InGaZnO₄ in the amorphous phase, O atom (bonded to 3 In and 1 Ga; 3.25 Å from the defect) at an O vacancy holding one H (charge -1; as H on metal; the missing O was bonded to 1 In, 2 Ga and 1 Zn; nearest metals Zn at 1.8 Å, Ga at 2.2 Å, Ga at 2.4 Å, In at 2.5 Å and Ga at 2.9 Å) | r²SCAN (remark: not checked against measurements; a learned potential made the glass; it may ionize in a larger cell; metals trap two of the electrons, and in HSE06 such forms are almost never as stable as charge +1; includes a lasting rearrangement of the glass; without the cell's charged background, about 0.2 eV higher per unit of positive charge; with the core hole its sign may differ) | initial-state contribution to the O 1s binding energy shift from the average over O atoms in the defect-free film: -0.14 eV | initial-state ΔBE(O 1s) vs. the same atom without the defect: 0.03 eV
HfO₂ glass, reaction Hf-O + H2O → Hf-OH + H-O of one molecule with one Hf-O bond, single 2.08 Å bond picked for low TS energy, attacked Hf 6-fold coordinated by O, leaving O 3-fold coordinated by Hf with its other bonds at 106° and 147° to this one | r2SCAN+rVV10 (remark: a learned potential made the glass; other bonds change too) | ZPE correction to the energy of the unreacted molecule next to the bond (relative to the free gas and bare glass): 0.12 eV
gas-phase ion-pair formation e⁻ + TaMeCl → TaMe⁺ + Cl⁻ + e⁻ | PBE0-D3(BJ)//ωB97X-D3(BJ) (remark: not checked against measurements; a ground state's spin is unsure) | thermochemical threshold Eth(0 K): 8.16 eV
one carbon atom introduced into the amorphous Ta₄N₅ structure, mean across simulation boxes, uncorrected for zero-point motion | r²SCAN (remark: not checked against measurements; the glass itself settled at a site, which makes this unsure; for H in metallic glasses such barriers are mostly above the measured ones; a learned potential made the glass) | activation energy for diffusion Qd: 3.40 eV
gaseous ZnMe(StBu)⁻, doublet, anion of: (tert-butanethiolato)(methyl)zinc | ωB97X-D3(BJ) | ZPE correction: 4.304 eV
one Hf atom on free-standing monolayer 1H-MoSe2 with one Se vacancy in the upper face | rev-vdW-DF2 on r2SCAN+rVV10 geometries (remark: the same calculation in r2SCAN+rVV10 missed its lab check; the highest hop lies on one face, not in the crossing) | saddle-point energy for permeation relative to the free atom: -2.40 eV | energy relative to an adatom on the pristine sheet at the transition state for passing through: -0.29 eV
InGaZnO4 (R3m) with Al on 25% of the Ga sites (3.1×10²¹ cm⁻³), crystal with Ga and Zn in separate layers, periodic array of neutral dopants, at the undoped r2SCAN lattice, no spin-orbit coupling | HSE06 on r2SCAN geometries (remark: this method missed its lab check) | calculated doping-induced band gap change between the host-like band edges: 0.125 eV
methylated amorphous SiO₂ as a model for SiOCH, with 2.8 Si–CH₃ nm⁻² and 1.4 OH nm⁻², reaction O-H* + Ru(EtCp)2 → O-Ru(EtCp)* + EtCpH (Ru(EtCp)2 = bis(ethylcyclopentadienyl)ruthenium) at a full inhibitor layer of acetic acid (bound by AcOH + OH* → C2H3O2* + H2O; 0.7 per nm²), at a gas pressure of 10 Pa, in a 1.45 nm² simulation cell | transition-state theory on HSE06-D3(BJ)//r2SCAN+rVV10 (remark: not checked against measurements; one patch of a glass that a learned potential made; the slab may have a lower form; with estimated vibrations) | Arrhenius activation energy at 250 °C, relative to the adsorbed state: 2.49 eV | decadic logarithm of the rate coefficient in s⁻¹ for reaction out of the adsorbed state at 250 °C: -10.8 | log10 of the rate constant of the reverse reaction in s⁻¹ at 250 °C: 8.3 | kB T² d ln k_des/dT for the gaseous product at 250 °C: 1.24 eV | log10 of the rate coefficient for desorption of the gaseous product in s⁻¹ at 250 °C: 7.2 | log10 of the reaction probability at 250 °C: -23.5
hydrogenated amorphous silicon nitride (SiN:H) with 20% H (modelled as Si44N62H26), reaction Si-H + CH3OH → Si-OCH3 + H2 of one molecule with one Si-H bond, at one 1.47 Å bond picked for a low transition state, with the attacked Si bonded to 1 H and 3 N, and the leaving H to 1 Si | PBE0-D3(BJ) on r2SCAN+rVV10 geometries (remark: the same calculation in r2SCAN+rVV10 missed its lab check on reaction energies; the glass is a bond-switching model) | reaction energy (relative to the gas-phase molecule and pristine glass, by-product in the gas phase, negative if exothermic): -0.84 eV
aluminium nitride (AlN), Ni at the Al position (Ni_Al), overall spin moment 2 μB when the defect charge is -1, 1 μB when it is -2 | r²SCAN (remark: this method missed its lab check) | transition level ε(-/2-) measured from the VBM: 4.17 eV | transition level ε(-/2-) measured down from the CBM: 0.73 eV
4H-SiC (P63mc), Sb on Si's site, on the 2b site with 4 C neighbours at a mean 1.89 Å, with the pure elements as reservoirs | rev-vdW-DF2 with HSE06 band edges (remark: not checked against measurements) | defect formation energy with EF halfway between the VBM and CBM: 3.79 eV | ground-state defect charge for EF − EV = Eg/2: 1 e
alpha-stannous oxide, O vacancy (V_O), charge +2, atom: O with 4 Sn at 2.16 to 2.42 Å, 2.5 Å from the defect | r²SCAN | QTAIM atomic charge of O in the ground state: -1.32 e | change in O Bader charge relative to the perfect crystal: 0.00 e
ZrO₂ in the tetragonal P42/nmc structure with Pb replacing 9.38% of the cations, charge-balanced by vacancies on 4.69% of the O sites, zero pressure, one Zr₂₉Pb₃O₆₁ SQS | HSE (remark: not checked against measurements; the tetragonal cell is distorted, and is tetragonal only on average) | average ion-clamped dielectric constant ε∞: 4.83
CH₃NCH/NiSi₂(111) (Si-terminated) | rev-vdW-DF2 | minimum adsorbate–surface C–Si distance: 1.93 angstrom | minimum adsorbate–surface C–Ni distance: 2.06 angstrom | minimum adsorbate–surface N–Si distance: 1.78 angstrom | length of the longest C-H bond within the adsorbed species: 1.11 angstrom | length of the longest C-N bond within the adsorbed species: 1.45 angstrom
amorphous In-Zn oxide (In:Zn = 1:2), Zn atom (bonded to 4 O; 3.87 Å from the defect) at an O vacancy holding one H (charge -1; as H on metal; the missing O was bonded to 2 In and 2 Zn; nearest metals Zn at 1.9 Å, Zn at 2.0 Å, In at 2.2 Å, In at 2.4 Å and Zn at 3.3 Å) | LAK on r2SCAN geometries (remark: such values missed their lab check; a learned potential made the glass; it may ionize in a larger cell; metals trap two of the electrons, and in HSE06 such forms are almost never as stable as charge +1) | QCC C_Q for Zn-67: 19.1 MHz
ZrO₂ in the tetragonal P42/nmc structure with La replacing 18.8% of the cations, charge-balanced by vacancies on 4.69% of the O sites, zero pressure, one Zr₂₆La₆O₆₁ SQS | HSE06 on r2SCAN+rVV10 geometries (remark: the same calculation in r2SCAN+rVV10 missed its lab check; the tetragonal cell is distorted, and is tetragonal only on average; nearer to cubic than to tetragonal) | total energy relative to monoclinic: -77.0 meV per formula unit